First-principles data

## surface reaction Ti(NH)Cl_ads → TiCl_ads + NH_ads at the N/Ti-terminated (100) surface of TiN
RPBE//rev-vdW-DF2 results
remark: this method puts whole depositions too far uphill
reaction energy (each species adsorbed separately): 2.24 eV

## Si(110) with all other surface sites terminated by H, reaction BH2* + H* → BH* + H2(g) (elimination from an adsorbed fragment; the group's H leaves with the other site's H, and its B atom bonds to that site) at two bonded surface atoms (Si-BH2 and Si-H), 1.25 nm² surface cell
HSE06-D3(BJ)//r2SCAN+rVV10 with a CCSD(T) cluster correction results
remark: not checked against measurements
reaction energy (to the separated products): 2.07 eV
reaction energy (to the adsorbed products, before desorption): 2.02 eV
desorption energy of the gaseous product: 0.05 eV

## monoclinic ZrO₂(1̄11), hydroxylated (4.5 bridging OH per nm²), reaction O-H* + MoO2Cl2 → O-MoO2Cl* + HCl at a full inhibitor layer of aniline (bound by aniline + OH* → C6H6N* + H2O; 2.3 per nm²), 1.33 nm² surface unit cell
optB88-vdW//r2SCAN+rVV10 results
remark: not checked against measurements; the separated products may be too high
reaction energy (from the separated reactants to the separated products): -0.30 eV

## a-SiO₂ with a Si-CH₃ coverage of 4.1 nm⁻², reaction MoOCl4 → MoOCl3* + Cl* (opening one of the surface's Si-O bonds), 1.45 nm² surface unit cell
rev-vdW-DF2//r2SCAN+rVV10 results
remark: not checked against measurements; may include the release of crowding strain; one patch of a glass that a learned potential made; the slab may have a lower form
reaction energy (from the separated reactants to the adsorbed products): 0.49 eV